Simulation summary

compound & space group & system & theory & calculated band-gap energy [eV] \\
\hline
K$_{2}$NaLiS$_{2}$ & P$\bar{4}$m2, tetragonal & - & DD-PBE0 & 4.8 \\
CaTiN2 & I-42d & constrained to the CaSnN2 lattice & DD-RSH-CAM & 3.7 \\
CdSiN$_{2}$ & I$\bar{4}$2d, tetragonal & external pressure of 2 GPa & BLYP+D3(BJ) & 2.0 \\
Sn2GeSi & Fmm2 & -1% biaxial strain in the (100) plane & LDA & 0.0 \\
CsRbKSb & F$\bar{4}$3m, cubic & - & HSE06 & 1.5 \\
InAl$_{3}$N$_{3}$P & Amm2, orthorhombic & - & HISS & 0.0 \\
Fr$_{2}$CuAgO$_{4}$ & Amm2, orthorhombic & under uniaxial strain of +3% in the [100] direction & DD-r²SCANH & 3.8 \\
Sc$_{4}$SbTe$_{4}$ & C2/m, monoclinic & - & HSE03 & 0.0 \\
V$_{3}$Ag & Cmmm, orthorhombic & constrained to the V$_{3}$Zn lattice & HSE06 & 0.0 \\
RbCrS2 & R3m & - & HISS & 2.9 \\
CsRb$_{3}$Se$_{2}$ & P$\bar{4}$m2, tetragonal & - & HSE03 & 2.4 \\
Ru$_{4}$Ni$_{2}$Al$_{5}$Ga & I4/mmm, tetragonal & - & vdW-DF & 0.0 \\
Ti$_{2}$Ru$_{3}$Sn & P$\bar{3}$m1, trigonal & constrained to the Sc$_{2}$Ru$_{3}$Sn lattice & HISS+SOC & 1.4 \\
LaRhF$_{6}$ & R$\bar{3}$, rhombohedral & - & r2SCAN & 2.6 \\
NaIrTe$_{2}$ & R3m, rhombohedral & - & PBEsol0 & 1.6 \\
Si5CGe4 & I-4m2 & +2.4% shear strain between [110] and [001] & PBEsol & 0.0 \\